First-principles data

With r²SCAN+rVV10, we obtain for C14H10Cl4Fe2N8 (space group P21/c) a hole effective mass along the c axis of 9.5 m0. Calculations on rhombohedral Na3GdCl6 (space group R3) with r²SCAN+rVV10 yield a hole effective mass in the ab plane of 6.9 m0 and a hole effective mass along the c axis of 3.4 m0. With r2SCAN, we obtain for Bi4Cu3V2O14 (space group P-1) a hole effective mass along the c axis of 4.1 m0. Calculations on monoclinic ZnTiSb2O6 (space group Pm) with r2SCAN yield a b-axis hole effective mass of 1.3 m0, a hole effective mass at 16° from the c axis of 4.0 m0 and a hole effective mass at 16° from the normal to the bc plane of 8.9 m0. Calculations on orthorhombic BaIn2Te2S2 (space group Cccm) with r²SCAN+rVV10 yield a hole effective mass along the c axis of 0.40 m0, a hole effective mass along a of 1.6 m0 and a b-axis hole effective mass of 6.2 m0. Calculations on La4CrOSe6 (space group Pmn21) with r2SCAN yield a hole effective mass along a of 1.8 m0 and a hole effective mass along the c axis of 2.1 m0. Calculations on CaAl2Si3O10·3H2O (space group Cc) with r2SCAN yield a hole effective mass along a of 3.8 m0. With r²SCAN+rVV10, we obtain for CsCuTe (space group C2/m) a b-axis hole effective mass of 0.17 m0, a hole effective mass at 2° from the c axis of 9.3 m0 and a hole effective mass at 2° from the normal to the bc plane of 25 m0. Calculations on BaMgO2 (space group Cmcm) with r2SCAN yield a b-axis hole effective mass of 1.3 m0, a hole effective mass along a of 1.7 m0 and a hole effective mass along the c axis of 5.5 m0. Calculations on monoclinic MnP3O9 (manganese(III) metaphosphate) (space group Cc) with r²SCAN+U yield a hole effective mass at 18° from [10−1] of 8.3 m0 and a hole effective mass at 9° from [101] of 28 m0. Calculations on monoclinic Rb6AuH3Cl2 (space group C2/m) with r²SCAN+rVV10 yield a b-axis hole effective mass of 2.9 m0, a hole effective mass at 3° from the normal to the bc plane of 6.5 m0 and a hole effective mass at 3° from the c axis of 20 m0. With r2SCAN, we obtain for Zn2(AsO4)(OH) (space group P-1) a hole effective mass at 16° from [1−11] of 1.8 m0, a hole effective mass at 10° from [011] of 4.1 m0 and a hole effective mass at 17° from the normal to the bc plane of 14 m0. Calculations on monoclinic Li3Ba2NbN4 (space group C2/c) with r2SCAN yield a hole effective mass at 5° from [101] of 1.4 m0, a b-axis hole effective mass of 5.2 m0 and a hole effective mass at 3° from [10−1] of 6.5 m0. Calculations on orthorhombic BaAg2HfS4 (space group I222) with r²SCAN+rVV10 yield a hole effective mass along the c axis of 0.35 m0, a hole effective mass along a of 0.51 m0 and a b-axis hole effective mass of 0.52 m0. Calculations on Rb3Pm2DyO6 (space group C2/m) with r2SCAN yield a hole effective mass at 8° from the a axis of 2.2 m0, a b-axis hole effective mass of 2.6 m0 and a m* of holes at 8° from the normal to (001) of 4.6 m0. With r²SCAN+rVV10, we obtain for triclinic C13H15NO4Zn (space group P-1) a hole effective mass along the c axis of 2.1 m0 and a hole effective mass at 18° from [1−10] of 20 m0. With r²SCAN+rVV10, we obtain for monoclinic CsAuCl4 (cesium tetrachloroaurate) (space group C2/c) a hole effective mass at 11° from the normal to the bc plane of 1.8 m0, a b-axis hole effective mass of 3.1 m0 and a hole effective mass at 11° from the c axis of 6.6 m0. Calculations on tetragonal CaPb4Te5 (space group I4/mmm) with r²SCAN+rVV10 yield a hole effective mass in the ab plane of 0.16 m0 and a hole effective mass along the c axis of 0.88 m0. With r2SCAN, we obtain for monoclinic LaSc3S6 (space group P2_1/m) a hole effective mass at 5° from [10−1] of 0.32 m0, a b-axis hole effective mass of 0.92 m0 and a hole effective mass at 6° from [101] of 1.4 m0. With r²SCAN+rVV10, we obtain for rhombohedral TlAg2InBr6 (space group R3) a hole effective mass in the ab plane of 1.5 m0 and a hole effective mass along the c axis of 0.98 m0. With r2SCAN, we obtain for triclinic CaAuF6 (space group P-1) an effective hole mass mh parallel to [01−1] of 0.89 m0. Calculations on monoclinic MnAs2Te4 (space group C2/m) with r²SCAN+rVV10 yield a b-axis hole effective mass of 0.66 m0, a hole effective mass at 18° from the a axis of 0.79 m0 and a m* of holes at 18° from the normal to (001) of 1.6 m0. With r2SCAN, we obtain for monoclinic BaTaH7 (space group P2_1) a hole effective mass at 5° from the a axis of 0.75 m0, a b-axis hole effective mass of 2.4 m0 and a m* of holes at 5° from the normal to (001) of 8.2 m0. Calculations on BaLu2PdO5 (space group P4/mbm) with r2SCAN yield a hole effective mass in the ab plane of 3.2 m0 and a hole effective mass along the c axis of 2.3 m0. With r²SCAN+U+rVV10, we obtain for trigonal ordered MnI1.5Br0.5 (space group P3m1) a hole effective mass in the ab plane of 1.1 m0. With r2SCAN, we obtain for monoclinic K2Y4Cu4Se9 (space group C2/m) a b-axis hole effective mass of 0.35 m0, a hole effective mass at 8° from the c axis of 1.7 m0 and a hole effective mass at 8° from the normal to the bc plane of 3.1 m0. With r²SCAN+rVV10, we obtain for trigonal KTlNbCl6 (space group P-31c) a hole effective mass in the ab plane of 4.5 m0 and a hole effective mass along the c axis of 28 m0. With r²SCAN+rVV10, we obtain for monoclinic Ag2IF·H2O (space group P2_1) a b-axis hole effective mass of 0.37 m0, a hole effective mass at 4° from the normal to the bc plane of 2.4 m0 and a hole effective mass at 4° from the c axis of 8.1 m0. With r²SCAN+U, we obtain for MnIn2SnO6 (space group R-3) a hole effective mass in the ab plane of 9.0 m0 and a hole effective mass along the c axis of 43 m0. Calculations on Tutton salt Rb2Co(SeO4)2·6H2O with r²SCAN+U yield a hole effective mass at 3° from the c axis of 41 m0. Calculations on monoclinic Fe2V4O13 (iron tetrapolyvanadate) (space group P2_1/c) with r²SCAN+U yield a b-axis hole effective mass of 3.7 m0, a hole effective mass at 4° from the a axis of 6.1 m0 and a m* of holes at 4° from the normal to (001) of 45 m0. With r²SCAN+rVV10, we obtain for triclinic C8H18N2O4 (space group P-1) a hole effective mass along a of 1.9 m0 and a m* of holes at 6° from the normal to (001) of 26 m0.